Simulation summary

The band of the symmetric C-H stretch of CH3 bonded to S (one mode per cell) at the reacting site after the step OH* + MeSO3H → O3SMe* + H2O on hydroxyl-terminated monoclinic HfO2(-111) with 2.3 terminal and 2.3 bridged OH per nm² (1.3 nm² surface cell) was studied in DFT (PBEsol) (remark: not checked against measurements; the product may have lower forms; rough, from few k-points), where its absolute IR intensity A per cell (E ∥ surface, both directions summed) equals 0.6 km/mol.

An O atom (bonded to 3 Al at 1.83 to 1.87 Å; 2.4 Å from the defect's centre; 4.7 Å into the amorphous Al2O3 from the interface) at an O vacancy (charge +2; 3.7 Å into the amorphous Al2O3 from the interface) in a stack of Al2O3 on SiO2 (both amorphous) was studied in HSE06 ΔSCF (remark: atoms' shifts narrowly missed their lab check; one small model of the interface; includes a wider rearrangement of the stack), where its ΔE_B(O 1s) referenced to the average line position inside the a-Al2O3 layer without the defect equals 0.62 eV.

electron-induced charge-separating dissociation of the isolated NbF5(THF) complex into NbF5⁻ and THF⁺, with the electron scattered (thf: tetrahydrofuran) was studied in PBE0-D3(BJ)//ωB97X-D3(BJ) (remark: not checked against measurements), where its 0 K thermochemical threshold energy equals 8.33 eV.

A Zn atom (bonded to 4 O; 3.94 Å from the defect) at an O vacancy (charge 0; the missing O was bonded to 3 Ga and 1 Zn; nearest metals Ga at 1.6 Å, Ga at 1.7 Å, Ga at 2.1 Å, Zn at 2.4 Å and Ga at 3.1 Å) in amorphous Ga-Zn oxide (Ga:Zn = 1:2) was studied in LAK on r2SCAN geometries (remark: such values missed their lab check; a learned potential made the glass), where its ⁶⁷Zn quadrupole coupling constant (C_Q) equals 23.6 MHz.

the aqueous cleavage of the Al-N bond of Al(OH)2(H2O)-NHAl(OH)2(H2O) (a cluster model of AlN) by HBr (3 further explicit waters, etchant at 1 mol/L, its parts already together, a path on which the metal first binds the new group) was studied in ωB97M-V/SMD//B3LYP-D4 (remark: this method missed its lab check; includes the metal's uptake of water; the metal may hold too few waters; forms with a further bridge, which can be much lower, were left out), where its electronic energy ΔE of the prereaction complex referenced to the free reactants equals -123.5 kJ/mol, its electronic energy of the first transition state (Al-Br bond formation) relative to the separated reactants equals -89.2 kJ/mol, its electronic energy of the intermediate (bond intact, new non-water ligand on the metal) relative to separated reactants equals -102.3 kJ/mol, its electronic energy change from the isolated reactants to transition state 2 (Al-N bond dissociation) equals -45.0 kJ/mol and its electronic energy ΔE of the product complex referenced to the free reactants equals -125.5 kJ/mol.

Within r2SCAN+rVV10, a substrate-free HfO2 film 6 cation layers thick, cut parallel to the (001) plane of the antipolar Pbca crystal (both faces clean, 1 O vacancy and 2 substitutional La (Hf site, mid-film) per 52 Å² cell, (hkl) in the 10.0 × 5.2 × 5.0 Å setting) (remark: not checked against measurements) is found to have a ΔE_sol(La) (hex. La2O3 in, monoclinic HfO2 out) of 0.657 eV per La and an absolute change in vacuum-level offset upon doping of 0.09 eV.

The (401) facet of Co (Fm-3m) (miscut from (100), without reconstruction) was studied in LDA on rescaled PBEsol geometries (remark: not checked against measurements), where its E_surf equals 3.41 J m⁻². Measurements on Co (Fm-3m) find a mean surface energy of 2.282 J/m² (high temperature, near melting point).

Within r2SCAN ΔSCF on HSE06 geometries, an O atom (bonded to 3 Zr at 1.97 to 2.60 Å; 1.5 Å from the defect's centre; 2.1 Å into the amorphous ZrO2 from the interface) at an O vacancy (charge 0; 2.8 Å into the amorphous ZrO2 from the interface) in a stack of ZrO2 on SiO2 (both amorphous) (remark: atoms' shifts narrowly missed their lab check; one small model of the interface; includes a wider rearrangement of the stack; atoms move off their sites) is found to have a ΔE_B(O 1s) referenced to the average line position inside the a-ZrO2 layer without the defect of -0.41 eV.

A C atom (in C4H13HfO4; bonded to 3 H and O; C-O 1.40 Å; one of 3 alike) of reacted Hf(OMe)4 (turned into C4H13HfO4 (with H from the slab, on O)) on amorphous SiO2 with surface densities of 2.1 OSi(CH3)3 and 2.1 OH per nm² (θ = 0.69 nm⁻²) was studied in HSE06 ΔSCF on r2SCAN+rVV10 geometries (remark: not checked against measurements; one small patch, and a learned potential made the glass; the surface is metastable, as it has a lower form; other products may be lower), where its C 1s core-electron binding energy shift (ΔCEBE) from C bonded to 3 H and O in an isolated Hf(OMe)4 molecule equals -1.37 eV.

Within TASK, a single oxygen vacancy flanked by 2 N that substitute for 2 O, near the interface of amorphous HfO2 on amorphous SiO2 (in the amorphous HfO2, 1.2 Å away from interface 1) (remark: one site in one model; a metastable level in HSE06; involves a charge at which two N have bonded as N2 or its anion; the defect moves or rebonds away from this site; a nearby site is lower; a lower state of another sort isn't counted; includes a wider rearrangement of the stack; an unsure charge correction; the same calculation in HSE06 missed its lab check) is found to have a +5/+4 CTL referenced to the VBM of amorphous HfO2 of 1.95 eV.

Within PBEsol + Landauer transport, the hcp Ru (20-21)[1-210] symmetrical tilt grain boundary containing B (interstitial occupancy, solute areal density of 4.18×10¹⁴ cm⁻²) (remark: the same calculation in r2SCAN missed its lab check on pure metals' clean boundaries; may not be converged) is found to have a solute contribution to the specific grain boundary resistance of 0.007 fΩ m², a RA of 0.479 fΩ m², a ⟨R⟩, average electron reflection probability of 41.7 % and a Landauer conductance per unit area of 0.8707 ×10¹⁵ S/m².

The C_Si–Ge_Si center in β-Si3N4 (P6_3/m) (+1 charge state, S = 1/2, symmetry close to C1) was studied in PBEsol on HSE06 geometries, where its total spin population on the C atoms equals 0.00 electrons, its total spin population on the Ge atoms equals 0.00 electrons, its total spin population on the N atoms equals 0.97 electrons and its total spin population on the Si atoms equals 0.03 electrons.

The Ir_Ga defect in wurtzite GaN (P6_3mc) (charge -1, spin 3/2, about C3v symmetry, nucleus: Ga with 4 N at 1.91 to 1.95 Å, 3.25 Å from the atom with the most spin, mean of 3 alike) was studied in r2SCAN on HSE06 geometries (remark: the isotropic part lacks core polarization; in a test radical the isotropic part was over 25% off the all-electron value), where its gallium-69 contact hyperfine constant equals 5.09 MHz and its ⁶⁹Ga anisotropic hyperfine parameter b (A∥ = a + 2b) equals -0.69 MHz.

Within DFT (r2SCAN), a Ga atom (neighbours O at 1.87, 1.90, 1.93 and 2.06 Å; H at 1.75 Å; nearest metal In at 3.17 Å; 1.75 Å from the defect) at an O vacancy holding two H (charge +2; as one H on metal and a hydroxyl; the missing O was bonded to 1 In and 2 Ga; nearest metals Ga at 1.8 Å, Ga at 2.0 Å, In at 2.6 Å, In at 3.3 Å and In at 3.3 Å) in amorphous In-Ga mixed oxide with a molar In-to-Ga ratio of 2:1 (remark: not checked against measurements; a learned potential made the glass; includes a lasting rearrangement of the glass; without the cell's charged background, about 0.2 eV higher per unit of positive charge; with the core hole its sign may differ) is found to have a Ga 1s BE shift (initial state only) vs. mean Ga BE of the defect-free film of 0.18 eV and a Ga 1s BE shift (initial state only, same atom, defective minus pristine) of 0.52 eV.

Within DD-RSH-CAM, Fe on Al's site in CuAu-ordered GaAlAs2 (P-4m2) (an ordered alloy) (remark: this method missed its lab check) is found to have a highest stable charge state of 0.00 e and a lowest stable defect charge state of -1 e.

Within PW6B95-D3(BJ)//ωB97X-D3(BJ), the post-reactive complex in the gas-phase reaction of AlH(CH3)2 with H2O2 to give AlH(CH3)(OOH) and CH4 (spin singlet) (remark: not checked against measurements) is found to have a ΔH(298 K) relative to separated reactants of -164.9 kJ/mol.

a vertically stacked bilayer of ZrSSe over ZrSe2 (ZrSSe ordered S-Zr-Se from below) at the midway point between AbC AbC and AbC BcA stacking (stacking sequence read from the bottom up, capital letters denote anions, lattice-matched by strain) was studied in rev-vdW-DF2 (remark: not checked against measurements), where its out-of-plane potential difference (top minus bottom, in vacuum) equals -65.6 mV.

Within DD-r2SCAN, the Nb_Ge defect in alpha-Ge (lowest-energy structure taken separately for each charge) is found to have a (0/-1) acceptor level above the valence band of 0.07 eV, a pressure coefficient of the (0/-1) transition level relative to the valence band maximum of 5 meV/GPa and a pressure coefficient of the depth of the (0/-1) charge transition level below the conduction band edge of 44 meV/GPa.

SiH3N(CH3)2(ads) → SiH2N(CH3)2(ads) + H(ads) on Si-terminated PtSi(011), axes b < a < c, at an Si precoverage of 15.8 nm⁻² (supercell area of 1.58 nm²) was studied in rev-vdW-DF2 (remark: this method missed its lab check on clean surfaces' barriers; the surface itself rearranges; the search may have missed a lower arrangement of the layer; it binds differently on the clean surface), where its ΔE_TS relative to the clean surface (gas-phase reference for both) equals 0.77 eV.

The band of the O-H stretch of OH bonded to two Zn (one mode per cell) at the reacting site before the step O-H* + MoO2Cl2 → O-MoO2Cl* + HCl on a-InGaZnO4 surface at a coverage of 6.9 OH/nm² (1.2 nm² surface cell) was studied in r2SCAN+rVV10 (remark: such values missed their lab check in r2SCAN+rVV10; one small patch, and a learned potential made the glass), where its harmonic frequency equals 3762 1/cm, its ν_anh (Morse estimate) equals 3573 1/cm and its ω_harm (D in place of H) equals 2739 1/cm.

The Zr_Al–Zr_Al center in wurtzite AlN (P6_3mc) (Q = -1, S = 1/2, point group ~Cs) was studied in DD-PBE0 on HSE06 geometries, where its total spin population on the Al atoms equals 0.20 electrons, its total spin population on the N atoms equals 0.26 electrons and its total spin population on the Zr atoms equals 0.53 electrons.

ferroelectric orthorhombic ZrO2 (space group Pca21) with 3.12% of the anion sites occupied by N and 3.12% by F (shift-across path via Pbcm (O crosses the cation planes), homogeneous reversal, Zr32O60N2F2 cell, zero stress) was studied in r2SCAN+rVV10 (remark: not checked against measurements), where its barrier height for polarization switching equals 132.5 meV per formula unit, its E_reversed − E_initial (dopants fixed in place) equals 8.6 meV per formula unit and its ½ΔP on switching, c-axis component equals 65.0 μC/cm2.

The Mg_In–Mo_In center in bixbyite In2O3 (lowest-energy structure taken separately for each charge) was studied in DFT (r2SCAN) (remark: the supercell may bias an open shell's anisotropy; not checked against measurements), where its minimum dE_f/dε over defect orientations for biaxial tensile strain in the (001) plane, q = +1, E_F at the VBM equals 56 meV/%, its upper bound over defect orientations of the formation energy change per unit tensile biaxial strain in the (001) plane, charge +1, Fermi level at VBM equals 102 meV/%, its strain derivative of the defect formation energy for uniaxial stress along [110] (tensile strain positive), charge state +1, E_F at the VBM, minimum over defect orientations equals 6 meV/% and its max. dE_f/dε over orientations (uniaxial stress ∥ [110], tensile ε > 0, q = +1, E_F = E_VBM) equals 36 meV/%.

Within HSE06 on r2SCAN geometries, an O atom (bonded to 2 In and 2 Zn at 1.95 to 2.18 Å) in amorphous In-Zn mixed oxide with a molar In-to-Zn ratio of 2:1 (undefected host, quenched structure no. 7) (remark: such values missed their lab check; a learned potential made the glass) is found to have an electric quadrupole coupling constant C_Q of the O-17 nucleus of 3.13 MHz.